According to rev-vdW-DF2, a freestanding sheet of ordered W₀.₂₅Mo₀.₇₅O₃ (space group Cm, #8) (2L) has a mean distance to the closest neighbouring atom of 1.778 Å, a vertical distance between the top and bottom atoms of 13.55 Å and a mean interlayer d-spacing of 7.207 Å. At the PET-OMAD-S (machine-learned potential) level, In₄AlP₂As₃ (space group C2, #5) shows a formation energy of -0.25 eV atom⁻¹. At the DFT-r2SCAN level, BaPbZrSnO6 (space group F-43m) (remark: doubtful: it includes the strain energy of another functional's geometry) shows a formation energy of -2.59 eV atom⁻¹. According to DFT-r2SCAN, V2W2S7Se (space group Pm) (remark: doubtful) has an average DOS within approximately ±0.4 eV of the Fermi level of 0.442 states/eV per atom. According to DFT-PBEsol, a slab model of the (100) surface of ordered Mg₀.₆Zn₀.₄O (approximately 13 Å thick, {211} in cubic notation, with copper replacing the outermost zinc) has a magnetization M of 0.07 Bohr magnetons per atom. According to r2SCAN+rVV10, ScLaBiFeO₆ (space group R3, #146) (remark: not the ground state) has a volume of 12.8 A^3/atom. At the DFT-PBEsol level, SnGeSi (space group P3m1, #156) shows an average DOS within approximately ±0.4 eV of the Fermi level of 0.080 states/eV per atom. According to DFT-PBEsol, the (010) surface of 2-MnP4 (space group P-1) (10.7 Å film) (remark: doubtful) has a calculated E_gap of 0.00 eV. In the lab, bulk MnP4 (monoclinic 8-layer (8L), C2/c) shows a band gap of 0.28 eV (single crystal, thermal gap, twice the resistivity activation energy, resistivity vs temperature). According to DFT-r2SCAN, a Sn_Bi center in BaMg₂Bi₂ (space group P3̄m1, #164) (doped with 16.7% tin) has an a-axis lattice constant of 4.855 Å, a lattice constant c of 8.337 Å, an average distance from the dopant site to its 4 nearest neighbors of 2.904 Å and a relative change in mean atomic volume of -0.378 %. According to DFT-r2SCAN, a neutral V_W center in NbWMo₂ (space group Cmm2, #35) (36-atom cell, μi = μi(pure element)) (remark: doubtful: it includes the strain energy of another functional's geometry) has an E_f of 4.16 eV. At the PET-OMAD-S (machine-learned potential) level, BiInSb₂Te₆ (space group Cm, #8) (remark: doubtful: it includes the strain energy of another functional's geometry) shows a formation energy of -0.19 eV atom⁻¹. According to DFT (LDA), the wurtzite zinc oxide(101̄0) surface (space group P6₃mc, #186) (thickness t = 8.5 Å) (remark: doubtful: it includes the strain energy of another functional's geometry) has a surface energy of 1.04 J m-2. At the PET-OMat-S (machine-learned potential) level, the NiAl₂(100) surface (space group C2/m, #12) (thickness t = 6.3 Å) shows a surface energy of 1.39 J m-2. According to DFT-r2SCAN, the AuCu₄Al₅(010) surface (space group Cm, #8) (thickness t = 8.2 Å) (remark: doubtful) has an average DOS within approximately ±0.2 eV of the Fermi level of 0.359 states/eV per atom. According to PBE+D3(BJ), Mo₃SSe₅ (space group Cm, #8) has an a-axis lattice constant of 12.73 Å, a lattice constant b of 3.261 Å, a lattice constant c of 9.823 Å, a theoretical density of 6.830 g cm⁻³, a mean distance to the closest neighbouring atom of 2.482 Å and an angle β between the conventional lattice vectors a and c of 121.5 deg. According to DFT-PBEsol, the YFe₂Si₂(100) surface (space group I4/mmm, #139) (thickness t = 7.8 Å) (remark: doubtful) has a mean distance to the closest neighbouring atom of 2.384 Å, a separation of the film's two opposite outermost atomic planes of 6.041 Å and a closest atom–atom distance of 2.220 Å.